First-principles data

| Crystal | Space group | Case | Method | Remark | Result | expt. |
|---|---|---|---|---|---|---|
| intermetallic Ag₃ZnIn₂ | P4/mmm | - | r²SCAN | - | density 9.111 g/cm³; mean distance to the nearest neighbour 2.869 Å; lattice constant a 3.172 Å; lattice constant c 11.21 Å; mean distance from the Ag site to its first shell of neighbours 3.009 Å | - |
| MgY2F8 | C2/m | -1.5% uniaxial strain along [010] | PET-OMat-S (machine-learned potential) | - | volume 13.3 Å³/atom | - |
| Ba₂LaNbO₆ (barium lanthanum niobium oxide) | R3̄ | - | GGA-PBEsol | - | static permittivity 72.3 | Ba2LaNbO6 (phase not stated): static permittivity 37.4 (ceramic, at 7.2 GHz) |
| ordered Ba₀.₂₅Sr₀.₇₅NiSi | I4mm | - | r²SCAN | - | lowest optical phonon at the zone centre (negative if imaginary) 73.94 cm⁻¹ | - |
| ordered LaCuGe₀.₅Sn₀.₅ | P6̄m2 | - | PET-OMat-S (machine-learned potential) | - | volume 23.6 Å³/atom | - |
| intermetallic MoAu₅ | C2/m | - | GGA-PBEsol | - | calculated band gap 0.00 eV | - |
| trigonal barium silicide | - | at 2 GPa | GGA-PBEsol | - | phonon-limited resistivity at 300 K 25.2 μΩ cm | - |
| SrLu₂S₂H₄ | I4/mmm | - | r²SCAN | - | volume 14.6 Å³/atom | - |
| Ba2SrCaCu | P4/mmm | on the lattice of Ba2SrCaAg | HISS+SOC | - | calculated band gap 0.00 eV | - |
| intermetallic Ba₂SrGa₃ | P1̄ | - | PET-OMAD-S (machine-learned potential) | - | transverse speed of sound in a polycrystal 1.710 km/s; elastic Debye temperature 170.7 K | - |
| BeSnPAs | I2₁2₁2₁ | - | GGA-PBEsol | - | volume 20.7 Å³/atom | - |
| Ti2InSi | P4/mmm | - | HSE06 | doubtful | mean Fermi velocity 4.888 10⁵ m/s | - |
| Cd₃Sn₃BiAs₂Sb₃ | Cm | - | r²SCAN+SOC | doubtful: it includes the strain energy of another functional's geometry | energy of formation -0.07 eV/atom | - |
| ZrSSe | P21/m | -1.5% biaxial strain in the (100) plane | PET-OMAD-S+D3(BJ) (machine-learned potential) | - | lowest optical phonon at the zone centre (negative if imaginary) 82.32 cm⁻¹ | - |
| CsKAuCl | R3m | - | HSE06 | - | calculated band gap 3.26 eV | - |
| TiNb2Cr | P4/mmm | on the lattice of TiV2Cr | r²SCAN | - | density of states within about 0.2 eV of the Fermi level 1.091 states/eV per atom; mean Fermi velocity 4.471 10⁵ m/s | - |